Computed values

[r2SCAN+U] Sr3MnTiO7 (I4mm): atomic volume = 12.5 A^3/atom
[r2SCAN] tetragonal WSi2 (I4/mmm, tetragonal), O_i: binding energy of an extra oxygen atom to the host lattice = -1.38 eV, volume occupied by a single inserted O atom = 10.5 Å3, change in total cell magnetisation on addition of one oxygen atom = 0.00 Bohr magnetons
[r2SCAN+rVV10] hexagonal Ti3Nb2Ge3 (P63/mcm, hexagonal): atomic volume = 16.6 A^3/atom
[r2SCAN] tetragonal RuBe16Sn8Ge7As32 (P-4, tetragonal): rigidity modulus = 51 GPa, elastic modulus = 123 GPa
[r2SCAN] rhombohedral Ca2Au15Sn2 (R-3m, rhombohedral): ρ = 14.14 g/cm3, signed distance to the hull of all other phases (positive above) = 35 meV per atom, cohesive energy = 3.54 eV/atom, DOS at the Fermi level = 0.33 per eV per atom
[HSE06] monoclinic Pb4Bi2Se7 (C2/m, monoclinic): calculated min. direct gap = 0.56 eV
[r2SCAN+rVV10] orthorhombic Hf2TaMn3 (Pbcm, orthorhombic), elements: metals: lowest energy change on exchanging the positions of two dissimilar atoms = -0.13 eV
[r2SCAN] monoclinic Pd4Pt3 (C2/m, monoclinic): magnetic moment = 0.00 μ_B/atom